Computed values

diffusion of N along the fcc Rh Σ5 (310)[001] symmetric tilt GB by RPBE (remark: the same calculation in r2SCAN missed its lab check) → Ea along [001], with any defect formation energy included 0.55 eV, Ea along [1-30], with any defect formation energy included 0.87 eV, minimum activation energy over directions, referenced to bulk diffusion -0.58 eV, segregation-corrected activation energy difference, Qgb + E_seg − Q_bulk (easiest direction) -1.76 eV
O diffusion along the Σ13 (431)[-111] symmetric tilt grain boundary in bcc W by r2SCAN meta-GGA (remark: this method missed its lab check) → Ea along [-111], with any defect formation energy included 0.89 eV, Ea along [2-57], with any defect formation energy included 1.68 eV, minimum activation energy over directions, referenced to bulk diffusion 0.72 eV, segregation-corrected activation energy difference, Qgb + E_seg − Q_bulk (easiest direction) -2.35 eV
interfacial diffusion of C at the Cu(111)/W(110) coincidence interface, 10:8 coincidence cell, rotation angle 5.3°, W strained by -0.3% and -2.3% by RPBE (remark: the same calculation in r2SCAN missed its lab check; an idealized interface) → Ea along [-101], with any defect formation energy included 1.12 eV, Ea along [1-21], with any defect formation energy included 1.10 eV, minimum activation energy over directions, referenced to bulk diffusion 0.04 eV, segregation-corrected activation energy difference, Qgb + E_seg − Q_bulk (easiest direction) -1.95 eV
diffusion of Bi along the fcc Cu Σ5 (210)[001] symmetric tilt GB by r2SCAN meta-GGA (remark: this method missed its lab check) → Ea along [001], with any defect formation energy included 1.64 eV, Ea along [1-20], with any defect formation energy included 1.88 eV
Th diffusion along the coincidence-site-lattice interface between Ir(111) and Ta-terminated WC-structured TaN(0001), 16:13 coincidence cell, rotation angle 13.9°, TaN strained by 2.7% and 2.7% by r2SCAN meta-GGA (remark: this method missed its lab check; an idealized interface) → Ea along [-101], with any defect formation energy included 2.66 eV, Ea along [1-21], with any defect formation energy included 2.66 eV, minimum activation energy over directions, referenced to bulk diffusion -0.33 eV, segregation-corrected activation energy difference, Qgb + E_seg − Q_bulk (easiest direction) -1.00 eV
Re diffusion along the Mo(110)/Ti-terminated TiN(111) coincidence interface, 14:13 coincidence cell, rotation angle 0.8°, TiN strained by 0.2% and -2.7% by RPBE (remark: the same calculation in r2SCAN missed its lab check; an idealized interface) → Ea along [-111], with any defect formation energy included 3.84 eV, Ea along [1-12], with any defect formation energy included 3.84 eV
Cu diffusion along the Σ7 (0001) twist grain boundary in hcp Ru by DFT (PBEsol) (remark: the same calculation in r2SCAN missed its lab check) → Ea along [3-1-20], with any defect formation energy included 3.69 eV, Ea along [-15-40], with any defect formation energy included 3.69 eV, minimum activation energy over directions, referenced to bulk diffusion -1.33 eV, segregation-corrected activation energy difference, Qgb + E_seg − Q_bulk (easiest direction) -1.91 eV
diffusion of Pd along the fcc Ir Σ5 (210)[001] symmetric tilt GB by RPBE (remark: the same calculation in r2SCAN missed its lab check) → Ea along [001], with any defect formation energy included 2.89 eV, Ea along [1-20], with any defect formation energy included 3.04 eV, minimum activation energy over directions, referenced to bulk diffusion -1.02 eV, segregation-corrected activation energy difference, Qgb + E_seg − Q_bulk (easiest direction) -1.59 eV
N diffusing along a symmetric Σ5 (210)[001] tilt boundary in BCC molybdenum by RPBE (remark: the same calculation in r2SCAN missed its lab check) → Ea along [1-20], with any defect formation energy included 1.54 eV
Te lattice diffusion in face-centred cubic Ag by r2SCAN meta-GGA (remark: this method missed its lab check) → activation enthalpy of diffusion, including any defect formation enthalpy 1.19 eV
B diffusing along the Cu(111)/TiN(111) CSL interface (Ti termination), 4:3 coincidence cell, rotation angle 30°, TiN strained by -2.4% and -2.4% by r2SCAN meta-GGA (remark: this method missed its lab check; an idealized interface) → Ea along [-101], with any defect formation energy included 0.82 eV, Ea along [1-21], with any defect formation energy included 0.82 eV, minimum activation energy over directions, referenced to bulk diffusion -0.14 eV, segregation-corrected activation energy difference, Qgb + E_seg − Q_bulk (easiest direction) -1.51 eV
Al diffusing along the Ir(111)/TiN(111) CSL interface (N termination), 16:13 coincidence cell, rotation angle 13.9°, TiN strained by 0.8% and 0.8% by r2SCAN meta-GGA (remark: this method missed its lab check; an idealized interface) → Ea along [-101], with any defect formation energy included 1.68 eV, Ea along [1-21], with any defect formation energy included 1.68 eV, minimum activation energy over directions, referenced to bulk diffusion -2.43 eV, segregation-corrected activation energy difference, Qgb + E_seg − Q_bulk (easiest direction) -3.23 eV
F diffusion along the coincidence interface of Rh(111) with Si-terminated 3C-SiC(111), matched at 4:3 surface cells, rotated by 30°, SiC strained by 0.7% and 0.7% by DFT (PBEsol) (remark: the same calculation in r2SCAN missed its lab check; an idealized interface) → Ea along [-101], with any defect formation energy included 2.07 eV, Ea along [1-21], with any defect formation energy included 2.07 eV, minimum activation energy over directions, referenced to bulk diffusion -0.40 eV, segregation-corrected activation energy difference, Qgb + E_seg − Q_bulk (easiest direction) -2.51 eV